DFT results

rev-vdW-DF2 run on Al(CH3)F_ads on rhodium (100) finished: shortest adsorbate-to-substrate Al–Rh bond distance = 2.47 angstrom, shortest adsorbate-to-substrate C–Rh bond distance = 2.30 angstrom, adsorbate Al–C bond length = 2.25 angstrom, longest intra-adsorbate C-H bond length = 1.13 angstrom, adsorbate Al–F bond length = 1.67 angstrom